PET-OMat-S (machine-learned potential) predicts that ordered In₀.₅Ga₀.₂₅Al₀.₂₅P₀.₅As₀.₅ (Pm, #6) (Pm atomic arrangement with 46% mixed pairs) has an energy relative to the Pm order with 62% unlike pairs of 20.15 meV/atom.